DFT results

Crystal & Symmetry & System & Theory & Remark & Result \\
\hline
V2TiO4 & Fd-3m & - & r²SCAN+U & - & net magnetic moment μ 0.00 μB per atom \\
NiGe2SiO7 & P1 & - & r²SCANh & the magnetic order is undecided & net magnetic moment μ 0.00 μB per atom \\
TiCaGe2Se6 & R3 & - & r2SCAN & - & formation energy -0.94 eV per atom \\
RaBr2 & Fm-3m & gap: G0W0 & G₀W₀@r²SCAN & - & calculated minimum direct G0W0 band gap without excitonic effects 6.91 eV \\